Os2GeSi2 (space group Pbcn) was studied in r²SCAN, where its bulk modulus equals 226 GPa. KNa2Pb3Mg3In3Se12 (space group Imma) was studied in r²SCAN, where its bulk modulus equals 54 GPa. cubic trizirconium tetranitride was studied in r²SCAN, where its bulk modulus equals 194 GPa. Experiment gives it a bulk modulus of 219 GPa (cubic (c-Zr3N4)). Within r²SCAN, PtOsZr2Sb2 (space group P-4m2) is found to have a bulk modulus of 154 GPa. InScS2 (space group R-3m) was studied in r²SCAN+rVV10, where its bulk modulus equals 55 GPa. Tl2CaS2 (space group R-3m) was studied in r²SCAN+rVV10, where its bulk modulus equals 28 GPa. ordered Mg0.8Zn0.2O (space group I4/m) was studied in r²SCAN, where its bulk modulus equals 172 GPa. Within r²SCAN+U, Ti2Ni2NdLa3O12 (space group P-1) is found to have a bulk modulus of 166 GPa.